Ag2InGaS4 in P-3m1; SevenNet-0 (machine-learned potential); enthalpy of formation: -0.37 eV per atom
tetragonal Al₃Ni₃Co₂ in P4/mmm, No. 123; HSE06 hybrid DFT; enthalpy of formation: -0.25 eV per atom
monoclinic V₄TaZr in Cm, No. 8; DFT (PBEsol); enthalpy of formation: -0.02 eV per atom
monoclinic SnTi₂Cd₂O₈ in C2/m, No. 12; r2SCAN+rVV10; enthalpy of formation: -2.40 eV per atom